DFT results

CaMg2Au2Zn2 (space group R-3m)
functional: r2SCAN meta-GGA
Mg quadrupolar coupling magnitude: 0.317 MHz
highest NQR transition frequency for Mg: 0.095 MHz
Vzz at the Zn nucleus: 9.64 ×10²¹ V/m²
asymmetry parameter of the electric field gradient at Zn: 0.00
Zn quadrupolar coupling magnitude: 28.4 MHz
highest NQR transition frequency for Zn: 8.53 MHz

ZrTaAs (space group I4/mmm)
functional: r2SCAN meta-GGA
wavelength at the reflectance minimum: 630 nm
reflectivity at the bottom of the spectral dip: 52 %

YMn4B (space group P6/mmm)
functional: r2SCAN meta-GGA
calculated band gap Eg: 0.00 eV

CsRbCo2Cl6 (space group C2/c)
functional: r²SCAN+U+rVV10
hull distance: 75 meV per atom
crystal density: 2.74 g/cm³

Ba4AgAl (space group P4/mmm)
functional: r²SCAN+rVV10
formation energy per atom: -0.14 eV/atom

Cs2LiPO4 (space group Cmc21)
functional: r2SCAN meta-GGA
electron effective mass along [010]: 0.40 m_0
c-axis electron effective mass: 0.46 m_0
me* along a: 0.51 m_0

C13H15CuN3O6S (space group P-1)
functional: r²SCAN+rVV10
formation energy per atom: -0.38 eV/atom

Cs2PbMgBr6 (space group Fm-3m)
functional: r²SCAN+rVV10
me*: 0.37 m_0

SnNb5Se8 (space group C2/m)
functional: r2SCAN meta-GGA
unscreened plasma frequency: 1.76 eV
RMS Fermi velocity: 2.63 ×10⁵ m/s
product of electrical resistivity ρ and carrier mean free path λ: 47.7 ×10⁻¹⁶ Ω m²
minimum plasma frequency: 0.88 eV
largest principal plasma frequency: 2.53 eV
product of bulk resistivity and mean free path (ρ0λ) along the optimal axis: 25.3 ×10⁻¹⁶ Ω m²

Sc3Mn2Si3 (space group Cmcm)
functional: r2SCAN meta-GGA
product of resistivity and electron mean free path along the least favourable axis: 41.4 ×10⁻¹⁶ Ω m²

YPd5Al (space group P4/mmm)
functional: r2SCAN meta-GGA
bare intraband plasma frequency ħω_p: 4.22 eV
minimum unscreened plasma energy over polarizations: 4.09 eV
lowest volume plasmon energy Ep: 8.89 eV
interband absorption edge: 0.32 eV
solar energy absorption of an opaque layer: 48 %
luminous transmittance T_lum for a 10 nm thin film: 19 %

tetragonal ZrAl3
functional: r2SCAN meta-GGA
imaginary part of the interband dielectric function at 0.5 eV: 16
imaginary part of the interband dielectric function at 0.75 eV: 19
imaginary part of the interband dielectric function at 1 eV: 26
imaginary part of the interband dielectric function at 1.25 eV: 26
imaginary part of the interband dielectric function at 1.5 eV: 25
imaginary part of the interband dielectric function at 2 eV: 32